{"compound": "wurtzite gallium mononitride", "space_group": "P63mc", "system": "N-Mn pair (N_{i}–Mn_{Ga}), charge -1, spin 2, about Cs symmetry, nucleus: Ga with 4 N at 1.91 to 1.97 Å, 3.26 Å from the atom with the most spin", "method": "HSE06", "⁶⁹Ga quadrupole coupling constant [MHz]": -14.9, "quadrupolar asymmetry parameter ηQ": 0.18, "net spin within the atom's Voronoi cell [electrons]": 0.006, "site-projected net spin of s character (PAW sphere) [electrons]": 0.001, "integrated p spin density inside the atomic PAW sphere [electrons]": 0.003, "integrated d spin density inside the atomic PAW sphere [electrons]": 0.002}